DFT results

When those unreacted O-H bonds that were held in place (4 per cell) around the step O-H* + InMe3 → O-InMe2* + CH4 on hydroxylated m-HfO₂(1̄11) surface (OH coverage: 2.3 nm⁻² terminal, 2.3 nm⁻² bridging) (in-plane cell area of 1.3 nm²) is calculated with finite-field PBEsol (remark: not checked against measurements; another conformer than in r2SCAN+rVV10; noisy force constants; the product may have lower forms; each bond is taken as a local mode), the summed infrared intensity of their stretches (after the step, field normal to the surface) is 75 km/mol.
When those unreacted Si-H bonds that were held in place (3 per cell) around the step Si-H* + Ir(acac)3 → Si-Ir(acac)2* + Hacac on Si(100)-(2×1), with one H on each dimer atom (1.2 nm² cell) is calculated with finite-field PBEsol (remark: not checked against measurements; the product may have lower forms; each bond is taken as a local mode), the summed infrared intensity of their stretches (after the step, field normal to the surface) is 28 km/mol.
When those unreacted O-H bonds that were held in place (5 per cell) around the step O-SiMe3* + InMe3 → O-InMe2* + SiMe4 (earlier: SiMe3(NMe2) binds at O-H and loses NMe2 as HNMe2) on (101)-oriented alpha-cristobalite SiO₂ with 4.9 Q3 Si-OH surface sites per nm² (in-plane cell area of 1.6 nm²) is calculated with finite-field PBEsol (remark: not checked against measurements; another conformer than in r2SCAN+rVV10; the product may have lower forms; each bond is taken as a local mode), the summed infrared intensity of their stretches (after the step, field normal to the surface) is 27 km/mol.